Computed values

Compound, Symmetry, System, Method, Remark, Result
RbGa(HPO3)2, P-3m1, -, DD-r2SCANH with spin-orbit coupling, -, theoretical band gap 8.6 eV
Al Σ5(310) grain boundary co-doped with Co and Y, -, -, DFT (PBE), -, boundary energy -0.875 J/m²; segregation energy -1.07 eV per solute; segregation energy of the least bound solute -0.738 eV; boundary expansion 1.42 Å
"solute Tl in host Ag (T = 370 °C, +0.9 GPa applied)", -, -, VASP (PBE), positive pressure is hydrostatic tension, solute-vacancy binding energy 0.166 eV; attempt frequency 1.16 THz; log10 of the solute's D in cm²/s -11.30
Ti-Nb-Re compound TiNbRe2, Fm-3m, -, DFT (r2SCAN), -, energy of formation -0.4 eV/atom
zircon-type thorium germanate, -, -, hybrid DFT (HSE06), -, theoretical band gap 5.8 eV
tantalum vanadium boride Ta2VB6, R-3m, -, DFT (r2SCAN), -, energy of formation -0.7 eV/atom
titanium technetium germanide TiTcGe, P-62m, -, BEEF-vdW, -, energy of formation -0.6 eV/atom
nickel bismuth arsenide Ni11Bi3As10, P2_1/m, -, DFT (r2SCAN), -, volume 16 Å³/atom
"HfO2: monoclinic HfO2 with 1 Al added, and 1 Hf and 2 O removed, in charge state +1, structure abcc74", -, -, our DFT code (PBEsol), -, energy from the start -0.28 eV
Na-Th-Pb compound NaThPb4, P4/mmm, -, r2SCAN+rVV10, -, volume 28 Å³/atom
cesium zinc sulfide Cs2Zn3S4, C222, -, hybrid DFT (HSE06), -, theoretical least direct gap 3.67 eV
"solute Zr in host Cu (T = 800 °C, −0.5 GPa applied)", -, -, VASP (PBE), positive pressure is hydrostatic tension, exchange barrier 0.151 eV; solute's relaxation volume 12.9 Å³; attempt frequency 4.63 THz
B2 PdY, -, -, DFT (PBE), -, theoretical band gap 0.0 eV
Al2CaGeO6, C2, -, DFT (r2SCAN), -, volume 11 Å³/atom
dysprosium iron silicide DyFeSi, P4/nmm, -, DFT (PBEsol), -, energy of formation -0.7 eV/atom
cesium barium indium selenide CsBaInSe3, Cmcm, -, r2SCAN+rVV10, -, volume 38 Å³/atom
Cs2PbO2, P21/c, (010) surface, r2SCAN+rVV10, -, surface energy 0.2 J/m2
neodymium rhodium antimonide NdRhSb, Pnma, -, DFT (r2SCAN), -, density 9.04 g/cm³; energy above competing phases -43 meV/atom; states at Fermi level 0.59 per eV per atom
calcium cobalt nitride CaCoN, P4_2/mmc, -, r2SCAN+rVV10, -, energy of formation -0.7 eV/atom
Ho-Ru-Pt compound Ho2RuPt, P4/mmm, -, DFT (r2SCAN), -, volume 20 Å³/atom
"GaN: GaN with 1 F, 1 O and 2 H added, and 1 Ga and 1 N removed, in charge state −1, structure 60b5c7", -, -, DFT (r2SCAN), -, energy from the start -0.64 eV
"niobium-doped MoSe2 with a dopant concentration of 10^20.6 cm⁻³, grown at 1100 °C and anion share 0.8", -, -, our DFT code (r2SCAN), -, log10 of the holes per cm³ 20.60; acceptor level 0.0840 eV; supersaturation -0.277 eV
Br6ClHf2, P-1, -, "vdW-DF-cx, for its lowest face", -, surface energy 0.11 J/m²; ionisation energy of the face 4.64 eV
"CdTe–ZnTe mixed crystal with 50% ZnTe and As impurities at a density of 10^18.2 cm⁻³ (growth conditions: 1000 °C, anion share 0.1)", -, -, VASP (PBEsol with hybrid band edges), -, log10 of the holes per cm³ 17.88; acceptor level 0.0612 eV; log10 of the compensating charge per cm³ 17.38; supersaturation -0.626 eV